Simulation summary

Task: estimate the DFT (r2SCAN) result for Al3CuAgNi3 (Pmm2).
Answer: near-Fermi-level density of states (DOS, window half-width ≈ 0.2 eV) 0.443 states/eV per atom

Task: estimate the PBEsol+SOC result for UBC (Cmcm) (biaxial ε_∥ = +2.4%, (001) plane).
Answer: near-Fermi-level density of states (DOS, window half-width ≈ 0.2 eV) 1.469 states/eV per atom, strain energy per atom 19.20 meV/atom and mean in-plane stress (negative in compression) 10.50 GPa